DFT results

Formula; Symmetry; Case; Functional; Distance from cadmium to the furthest atom in its first coordination sphere [angstrom]; Volumetric strain [%]
Cd3S2Se; Immm; at 0.5 GPa; hybrid DFT (HSE06); 2.824; -0.644